Calculated properties

Cu2ZnCl4 (I-42m)
functional: MACE-MPA-0+D3(BJ) (machine-learned potential)
c44: 17.65 GPa
Poisson's ratio (Voigt–Reuss–Hill average): 0.336
isotropic aggregate VP: 3.257 km s⁻¹
transverse acoustic velocity vT in polycrystalline form: 1.620 km s⁻¹
θD^el: 197.4 K

In2CuAgSe4 (I-42m, No. 121)
functional: GGA-PBEsol
c44: 25.80 GPa
Poisson's ratio (Voigt–Reuss–Hill average): 0.360
isotropic aggregate VP: 3.784 km s⁻¹
transverse acoustic velocity vT in polycrystalline form: 1.771 km s⁻¹
θD^el: 201.5 K

Al2AgNiRu (I4mm, No. 107)
functional: PET-OMat-S (machine-learned potential)
c44: 77.43 GPa
Poisson's ratio (Voigt–Reuss–Hill average): 0.293
isotropic aggregate VP: 5.503 km s⁻¹
transverse acoustic velocity vT in polycrystalline form: 2.978 km s⁻¹
θD^el: 411.2 K

Y3AsTe2 (P-3m1, No. 164)
functional: PET-OMat-S (machine-learned potential)
c44: 49.66 GPa
Poisson's ratio (Voigt–Reuss–Hill average): 0.294
isotropic aggregate VP: 4.211 km s⁻¹
transverse acoustic velocity vT in polycrystalline form: 2.275 km s⁻¹
θD^el: 249.6 K

TaWVO6 (P42nm, No. 102)
functional: PET-OMat-S (machine-learned potential)
remark: not the ground state
c44: 81.05 GPa
Poisson's ratio (Voigt–Reuss–Hill average): 0.291
isotropic aggregate VP: 6.008 km s⁻¹
transverse acoustic velocity vT in polycrystalline form: 3.259 km s⁻¹
θD^el: 473.8 K

ordered Mg0.75Hg0.25O (P4/mmm, No. 123)
functional: SevenNet-l3i5 (machine-learned potential)
c44: 52.25 GPa
Poisson's ratio (Voigt–Reuss–Hill average): 0.329
isotropic aggregate VP: 5.867 km s⁻¹
transverse acoustic velocity vT in polycrystalline form: 2.961 km s⁻¹
θD^el: 438.7 K

Si3GeSn2 (I-4m2, No. 119)
functional: PET-OMat-S (machine-learned potential)
c44: 48.53 GPa
Poisson's ratio (Voigt–Reuss–Hill average): 0.227
Vickers hardness HV from an empirical formula: 5.782 GPa
isotropic aggregate VP: 5.069 km s⁻¹
transverse acoustic velocity vT in polycrystalline form: 3.013 km s⁻¹
θD^el: 335.8 K

In2Al2AsBi3 (P3m1, No. 156)
functional: PET-OMAD-S (machine-learned potential)
c44: 12.71 GPa
Poisson's ratio (Voigt–Reuss–Hill average): 0.329
isotropic aggregate VP: 3.163 km s⁻¹
transverse acoustic velocity vT in polycrystalline form: 1.596 km s⁻¹
θD^el: 167.2 K